Computed values

Formula  Space group  Method  Result
Mg2TaN3  C2/c  DD-r2SCANH with spin-orbit coupling  lowest direct band-to-band transition energy minus band gap in DD-r2SCANH 0.77 eV
BaCuSb  P6_3/mmc  r²SCAN  bulk modulus 49 GPa
MnHfO4(AsO4)  P2_1/m  r²SCAN  ε_elec from r2SCAN 3.26
(111) BaBeGeO4 surface  Pna2_1  r²SCAN  surface formation energy 0.86 J m⁻²